r²SCAN+rVV10 run on clean (0001) facet of Ru, reaction [CO2]H* + RuO4 → [CO2]ORuO2(OH)* at a full inhibitor layer of HCOOH (bound by HCOOH → CHO2* + ½ H2; 7.6 per nm²), surface cell area 1.57 nm² finished: atoms-in-molecules (AIM) charge of the reacting C atom at the transition state = 1.65 e, atoms-in-molecules (AIM) charge of the reacting H atom at the transition state = 0.32 e
r²SCAN+rVV10 run on clean (110) facet of W, reaction BuPO3H2 → C4H10O3P* + H* (by C-H scission; BuPO3H2 = butylphosphonic acid), surface cell area 1.13 nm² finished: atoms-in-molecules (AIM) charge of the reacting C atom at the transition state = -0.92 e, atoms-in-molecules (AIM) charge of the reacting H atom at the transition state = -0.09 e